{"formula": "InHg2AgBr4", "sg": "P1", "xc": "r²SCAN+rVV10", "electron m* at 16° relative to [111] [m0]": 0.55, "electron m* at 15° relative to the c axis [m0]": 0.83, "electron m* at 20° relative to [1−10] [m0]": 0.90}
{"formula": "Li2NbVS4", "sg": "P-6m2", "xc": "r2SCAN meta-GGA", "mn* parallel to the (001) plane [m0]": 2.0}
{"formula": "Rb2Na4Be2O5", "sg": "P42/mnm", "xc": "r2SCAN meta-GGA", "mn* parallel to the (001) plane [m0]": 0.41, "electron effective mass along the c axis [m0]": 0.47}
{"formula": "CuVS2", "sg": "R3m", "xc": "r2SCAN meta-GGA", "mn* parallel to the (001) plane [m0]": 2.7, "electron effective mass along the c axis [m0]": 2.6}
{"formula": "C14H20O3", "sg": "P-1", "xc": "r²SCAN+rVV10", "me* at 3° from a [m0]": 1.7, "effective mass of electrons at an angle of 3° to the normal of the ab plane [m0]": 7.2}
{"formula": "C12H9GdN2O8", "sg": "Cc", "xc": "r²SCAN+rVV10", "electron effective mass along the c axis [m0]": 2.7, "electron effective mass along the b axis [m0]": 3.1}
{"formula": "MoInTl2F6", "sg": "Pmmn", "xc": "r²SCAN+U", "electron effective mass along a [m0]": 0.56, "electron effective mass along the b axis [m0]": 0.67, "electron effective mass along the c axis [m0]": 1.4}
{"formula": "Cu2AgTlF8", "sg": "I422", "xc": "r2SCAN meta-GGA", "mn* parallel to the (001) plane [m0]": 0.72, "electron effective mass along the c axis [m0]": 0.59}
{"formula": "HfCrAgS4", "sg": "P2/m", "xc": "r2SCAN meta-GGA", "electron effective mass along the b axis [m0]": 0.27, "electron m* at 7° relative to [101] [m0]": 1.3, "electron m* at 10° relative to [10−1] [m0]": 8.4}
{"formula": "Ni3P3O11", "sg": "P21/c", "xc": "r²SCAN+U", "electron effective mass along the b axis [m0]": 4.8, "electron effective mass m* along a direction tilted 2° from the reciprocal axis a* [m0]": 13, "electron m* at 2° relative to the c axis [m0]": 50}
{"formula": "Zr2UF11", "sg": "Ibam", "xc": "r²SCAN+U", "electron effective mass along a [m0]": 2.0, "electron effective mass along the b axis [m0]": 2.5}
{"formula": "Li8GeO6", "sg": "P63cm", "xc": "r2SCAN meta-GGA", "mn* parallel to the (001) plane [m0]": 0.65, "electron effective mass along the c axis [m0]": 0.61}